Calculated properties

DFT-HSE06 predicts that Ca on Ga's site next to a vacancy of Ga in beta-Ga2O3 (C2/m) (charge -1, spin 1/2, on the Ga site with 4 O at a mean 1.84 Å and the Ga site with 6 O at a mean 2.00 Å, about C1 symmetry, nucleus: Ga with 6 O at 1.93 to 2.18 Å, 2.18 Å from the atom with the most spin) (remark: the isotropic part lacks core polarization) has a principal value of A(⁶⁹Ga) closest to zero of -8.23 MHz, a ⁶⁹Ga principal hyperfine coupling constant (second largest in magnitude) of -13.8 MHz and a largest-magnitude principal value of the ⁶⁹Ga hyperfine tensor of -13.9 MHz. DFT-HSE06 predicts that In on Ga's site next to a vacancy of Ga in wurtzite GaN (P63mc) (charge 0, spin 3/2, about Cs symmetry, nucleus: Ga with 4 N at 1.92 to 1.95 Å, 3.88 Å from the atom with the most spin, mean of 2 alike) (remark: the isotropic part lacks core polarization) has a principal value of A(⁶⁹Ga) closest to zero of -33.0 MHz, a ⁶⁹Ga principal hyperfine coupling constant (second largest in magnitude) of -33.5 MHz and a largest-magnitude principal value of the ⁶⁹Ga hyperfine tensor of -34.1 MHz.